Within revPBE+D3(BJ), the (11-20) surface of wurtzite ZnSe in P63mc (10.1 Å film) (remark: doubtful: it includes the strain energy of another functional's geometry) is found to have a surface energy of 0.59 J/m². Measurements on ZnSe (F-43m) find a surface energy of 0.6 J/m² ((110) face, fracture energy, fracture experiments). The (010) surface of alpha-Bi2O3 in P21/c (8.1 Å film) was studied in rSCAN, where its theoretical band gap equals 2.75 eV. Experimentally, bulk Bi2O3 (α, monoclinic, P21/c) has a band gap of 2.8 eV. Within HSE06, a sheet of GeSSnTe in Amm2, #38 (1L) (remark: doubtful) is found to have an electron affinity of 3.63 eV. Bi4TeSe in P-3m1 was studied in PET-OMat-S (machine-learned potential), where its formation energy equals -0.14 eV per atom. Within PBE+U, the (0 1 0) face of O3TiZn in Pna21, #33 (7.6 Å slab) is found to have an ionization potential of 6.98 eV. The (0 1 0) face of hydrophilite (CaCl2) (9.7 Å slab) was studied in PBE, where its electron affinity equals 2.60 eV. Within PBEsol, CoMn3 in Pm-3m, #221 (remark: doubtful) is found to have a density of states within about 0.4 eV of the Fermi level of 1.380 states/eV per atom, a shear modulus (Hill average) of 157.7 GPa, a Young's modulus (Hill average) of 404.6 GPa, a highest zone-centre vibration of the computed cell of 225.1 cm⁻¹, an energy of mixing from Mn and Co in the Fm-3m structure of -37.64 meV/atom and a Poisson's ratio (Hill average) of 0.283. The (1 1 0) face of AlNi2Sb in Pmm2, #25 (7.2 Å slab) was studied in PET-OMat-S (machine-learned potential), where its surface energy equals 0.60 J/m². Within PBE, Ti4MoW3C4N4 in P3m1 is found to have a net magnetic moment of 0.21 μB per atom. A7 P in R-3m was studied in r2SCAN+D3(BJ) (remark: doubtful: differences from other cells or methods may come from unequal k-meshes, smearings or other settings), where its shear modulus (Hill average) equals 72.97 GPa, its Young's modulus (Hill average) equals 161.5 GPa, its elastic constant C11 equals 210.3 GPa, its elastic constant C12 equals 63.17 GPa, its elastic constant C13 equals 19.72 GPa and its elastic constant C33 equals 77.96 GPa. In experiments on P (white, I-43m), the shear modulus is 1.77 GPa and the Young's modulus is 4.61 GPa. Within HSE06@PBE, the (11-20) face of AlAs2Ga2P in P3m1, #156 (8.0 Å slab) is found to have an electron affinity of 3.81 eV. Within HSE03, AsLi3 in Fm-3m, #225 is found to have a theoretical band gap of 1.62 eV. Within PBEsol, a neutral Ge-on-Zn antisite in Cu2ZnGeTe4 in I-4 (under +0.8% of biaxial strain in the (001) plane, 40-atom cell) is found to have a mean outward shift of the defect site's first shell of neighbours of 0.148 Å and a largest shift of a host atom of 0.150 Å. The (0 1 0) face of O4SiSn in Cmmm, #65 (13.0 Å slab) was studied in PBEsol, where its ionization potential equals 7.33 eV. Within PBEsol, the (0 1 0) face of AlAsGa2P2 in Cm, #8 (7.8 Å slab) is found to have an ionization potential of 5.36 eV. Neutral interstitial Al (Al_i) in AlAuGa in R-3m, #166 (24-atom supercell, referenced to the pure elements) was studied in PBE (remark: doubtful: it includes the strain energy of another functional's geometry), where its formation energy equals 1.52 eV.